Simulation summary

crystal, space group, case, theory, largest persistent on-site moment along one axis in the paramagnetic DMFT solution [μ_B]
CuCrSe2 (copper chromium diselenide), "R3m, No. 160", "double counting: following, kelvin: 600", "r²SCAN+DMFT at 600 K, paramagnetic", 3.17